Calculated properties

According to DFT (r2SCAN), a neutral sodium vacancy (V_Na) (4-fold site) in phase III sodium sulfate (supercell size: 28 atoms) has a net μ_spin per cell of 1 Bohr magnetons and a maximum local spin moment of 0.086 Bohr magnetons.

According to DFT-PBE, a neutral osmium antisite on the niobium site (Os_Nb) in Cr3Si-type Nb₃Os (supercell size: 32 atoms) has a density of states within about 0.4 eV of the Fermi energy of 0.695 states/eV per atom.

At the DFT (LDA) level, a neutral silicon vacancy (V_Si) in C11b niobium disilicide [I4/mmm, tetragonal] (supercell size: 27 atoms) shows an average nearest-neighbor outward relaxation at the defect site of 0.016 Å and a maximum host-atom displacement of 0.118 Å.

According to DFT-PBE, CoGe₄Ni [R3̄m, rhombohedral] has a density of states within about 0.4 eV of the Fermi energy of 0.366 states/eV per atom.

According to DFT-PBEsol, Pb3ZrHfSnO9 [Cm] has a frequency of the highest optical mode at Γ in the computed cell of 784.9 cm-1 and a mixing enthalpy with respect to Cm Pb₃ZrSn₂O₉ and Cm Pb₃ZrHf₂O₉ of -4.760 meV/atom.

According to DFT-PBEsol, Co substituting for Cu in chalcopyrite CuInS2 [I-42d] (1 in 8) has a net μ_spin per cell of 2.073 Bohr magnetons and a maximum local spin moment of 1.637 Bohr magnetons.

At the DFT-PBEsol level, a neutral indium vacancy (V_In) (next to 2 As and 2 P) in AsGa₂In₂P₃ [Pmm2, orthorhombic] (supercell size: 32 atoms) (remark: doubtful) shows a net μ_spin per cell of 0.106 Bohr magnetons and a maximum local spin moment of 0.018 Bohr magnetons.

According to HSEsol, a vanadium-on-zirconium substitution (site 3 of 3) in C₂SiZr [P3m1, trigonal] (dopant: V, 16.7%) has a net μ_spin per cell of 1 Bohr magnetons and a maximum local spin moment of 0.938 Bohr magnetons.